DFT results

Task: estimate the r²SCAN with HSE06 band edges result for Nᵢ in sodalite-type Mg₄P₆N₁₂S.
Answer: ε(+/0) − E_v 1.77 eV, E_c − ε(+/0) 4.58 eV, ε(0/-) − E_v 3.42 eV, E_c − ε(0/-) 2.93 eV, ε(-/3-) − E_v 5.27 eV and E_c − ε(-/3-) 1.08 eV

Q: What does HSE06 give for Si on Ga's site in Ga2SbAs (I-42d)?
A: The ε(+/0) − E_v is 1.07 eV and the E_c − ε(+/0) is 0.00 eV.

Task: estimate the HSE06 result for the (S(C)–Mg(C)) defect complex in diamond (C) (remark: another spin is within 0.1 eV).
Answer: M_tot (q = +2) 0 μB

Q: What does HSE06 give for the (O(C)–As(Si)) defect complex in 4H-SiC?
A: The binding energy of the complex for E_F at the VBM (positive means attraction) is -1.65 eV, the binding energy of the complex for E_F at midgap (positive means attraction) is 0.78 eV, the binding energy of the complex for E_F at the CBM (positive means attraction) is 2.09 eV and the binding energy of the complex for neutral defects (positive means attraction) is 2.09 eV.